First-principles data

According to PBEsol, Al substituting for Sn in rock-salt SnP (Fm-3m) (1 in 16) has a substitution energy E_sub of -0.4 eV.
According to PBEsol, Ti3Co3SiGe2 (P-6) has a mass density of 6.959 g/cm³, a mean nearest-neighbour distance of 2.400 Å, a lattice constant a of 6.040 Å, a unit-cell edge length c of 3.729 Å, an average bond length from Ge to its 9 closest atoms of 2.494 Å and an average bond length from Si to its 9 closest atoms of 2.472 Å.
According to LAK, a neutral Ge monovacancy (VGe) in Mg4SiGe (P4/mmm) (24-atom cell) (remark: doubtful: the moment doesn't fit the electron count, so bands are partly filled on this k-mesh) has a net spin magnetic moment per cell of 0.815 Bohr magnetons and a largest single-site spin moment (m_max) of 0.015 Bohr magnetons.
According to optB88-vdW, Cu2SnBi (P-6m2) has a C33 of 117.7 GPa, a C44 of 33.96 GPa, a polycrystalline Poisson's ratio ν (Hill average) of 0.348, a longitudinal wave velocity of the polycrystalline aggregate of 3.374 km/s, a transverse sound velocity v_t of the polycrystalline aggregate of 1.628 km/s and a θ_D from the mean sound velocity of 196.7 K.
According to WC, Zn6Al3GaO12 (Pm) has a calculated band gap of 1.4 eV.
According to r2SCAN+rVV10, BaFe2S4 (100) (I4/m) (3.6 Å film) (remark: doubtful) has a WF of 4.4 eV.
At the PBEsol level, hexagonal close-packed Sr (10-10) (10.9 Å film) shows a WF of 2.6 eV. In experiments on Sr (Fm-3m), the work function is 2.74 eV (approximate, photoelectric threshold).
According to rVV10, a sheet of PbZnO2 (P4mm) (3 layers) (remark: doubtful) has an IP of 4.6 eV.